MACE-MPA-0+D3(BJ) (machine-learned potential) predicts that ZnSn₃O₄ (space group No. 25) (biaxially strained by -0.75% in the (001) plane) has a mean atomic volume of 17.9 Å^3/atom. GGA-PBEsol predicts that a 2D sheet of NbTaS₂Se₂ (uniaxial strain of +2% parallel to the shortest primitive vector, no Poisson relaxation) has an avg. NN distance rNN of 2.501 Å, a vertical height h between the lowest and highest atoms of 3.367 Å, a shortest Ta–neighbor distance in the first coordination shell of 2.451 Å and a first-shell Ta bond distance (max.) of 2.590 Å. PBE+D2 gives InGa₂B₃As₆ (space group No. 156) a calculated band-gap energy of 0.00 eV. GGA-PBEsol predicts that Al₅Mo₃ (space group No. 123) (strained +4.5% in shear between [110] and [001]) has a N(E) within ~0.2 eV of EF of 0.690 states/eV per atom.